Calculated properties

Q: What does PBEsol+DMFT give for Ca₂IrNi₃P₄ (P4̄m2, tetragonal) (8 GPa)?
A: The largest lasting moment of a d shell in the paramagnet is 0.136 μB, the largest instantaneous moment of a d shell is 0.991 μB and the mass enhancement of the quasiparticles is 1.151.

Q: What does PET-OMAD-S (machine-learned potential) give for CaPdAl₆ (P4/mmm, tetragonal)?
A: The lowest optical phonon at the zone centre (negative if imaginary) is 92.24 cm⁻¹.

Task: estimate the SevenNet-0 (machine-learned potential) result for Ni₅GaAs (P4/mmm, tetragonal).
Answer: shear modulus (Hill average) 49.16 GPa, Young's modulus (Hill average) 135.7 GPa, elastic constant C11 221.6 GPa, elastic constant C12 158.4 GPa, elastic constant C13 178.8 GPa and elastic constant C33 236.1 GPa

Task: estimate the WC result for ZnSe (P6₃/mmc, hexagonal) (remark: doubtful: it includes the strain energy of another functional's geometry).
Answer: energy relative to the rocksalt structure -10.07 meV/atom

Task: estimate the DFT (PBEsol) result for LuIn2BiTe4 (P2/m) (remark: without LO-TO splitting).
Answer: highest zone-center phonon frequency 128 cm-1

Task: estimate the DFT-LDA result for Cs₂TiF₂I₄ (C2/m, monoclinic).
Answer: hole mass (harmonic mean over directions) 0.777 m_e

Task: estimate the BLYP result for Ti₃MoRu₃Co (P4mm, tetragonal) (remark: doubtful: the run may have ended in a false, metastable or unconverged electronic or spin state).
Answer: net magnetic moment 0.00 μB/atom

Task: estimate the r2SCAN meta-GGA result for WNi₇ (P6̄m2, hexagonal).
Answer: volume 11.0 Å³/atom

Q: What does MACE-MPA-0 (machine-learned potential) give for Mg₃HfTi₂Ag₆ (Cmmm, orthorhombic) (+2% uniaxial deformation along [100], cell otherwise fixed) (remark: doubtful: it relaxed to a cell whose proportions differ from the given one's by over 8%)?
A: The energy relative to the unstrained cell is 2.697 meV/atom and the uniaxial stress, positive in tension is 2.289 GPa.

Q: What does r2SCAN+rVV10 give for Ge (P43212) (+0.5% biaxial strain in the (001) plane)?
A: The mean electron effective mass is 0.10 m_e.
Experiment gives unstrained Ge (Fd-3m) an electron mass of 1.64 m_e (heavy electrons (larger of two masses)).

Q: What does EAM (force field) give for Ti₇CoCu₈ (Pmm2, orthorhombic) (+1.5% axial strain in the [001] direction)?
A: The energy relative to the unstrained cell is 0.294 meV/atom and the uniaxial stress, positive in tension is 0.435 GPa.

Task: estimate the optB88-vdW result for TaMo₃S₇Te (P3m1, trigonal).
Answer: density of states within about 0.4 eV of the Fermi level 0.227 states/eV per atom